formula & symmetry & system & theory & remark & specific surface energy [J m-2] \\
\hline
L12 NbRh3 & - & (111) facet, film thickness 11.1 Å & r2SCAN+SOC & - & 2.53 \\
Sb3Te2Se2 & C2/m & (110) facet, film thickness 12.2 Å & DFT-r2SCAN & - & 0.17 \\
Sr5N2S2 & C2/m & (110) facet, film thickness 13.4 Å & DFT-r2SCAN & - & 0.69 \\
Ni6In2C & Fm-3m & (111) facet, film thickness 4.3 Å & DFT (LDA) & doubtful: it includes the strain energy of another functional's geometry & 1.85 \\
Ca2ZrO4 & Pbam & (010) facet, film thickness 19.6 Å & DFT-HSE06 & - & 1.16 \\
ordered Ba0.5Sr0.5Au2 & Immm & (100) facet, film thickness 7.1 Å & PET-OMat-S (machine-learned potential) & - & 0.60 \\
Co2BiO6 & P-31m & (11-20) surface, 7.3 Å film & DFT-r2SCAN & - & 1.12 \\
LaIrRhAs2 & P4/nmm & (100) surface, 6.5 Å film & DFT-PBEsol & - & 1.27 \\